DFT results

compound & case & functional & remark & result \\
\hline
clean rutile TiO2 (110) surface & ordered monolayer of the alcohol C18H38O (R-OH → RO* + H*, R = octadecyl, H* on a surface anion), 2.61 × 10¹⁴ molecules/cm², 1 per cell & rev-vdW-DF2 & this kind of calculation missed its lab check; sensitive to the slab's thickness; such tilts were far too large & chain tilt with respect to the substrate normal 63 degrees \\
bare Rh(111) & C atom (bonded to H, 2 C and Ru; C-C 1.49 to 1.50 Å, C-Ru 2.16 Å) of intact adsorbed RuCp2, coverage 1.01 per nm² & r2SCAN ΔSCF on r2SCAN+rVV10 geometries & not checked against measurements; partly dissociated, with a bond stretched by over 18%; at best metastable, as a reacted form is lower & work-function-corrected C 1s BE shift (adsorbate-free surface Φ added) relative to C bonded to H, 2 C and Ru in gas-phase Ru(C5H5)2 -1.32 eV; initial-state part of the C 1s shift (relative to C bonded to H, 2 C and Ru in gaseous RuCp2, after adding the adsorbate-free surface's work function) 1.22 eV; final-state (screening) part of the C 1s shift (relative to C bonded to H, 2 C and Ru in gaseous RuCp2, after adding the adsorbate-free surface's work function) -2.54 eV \\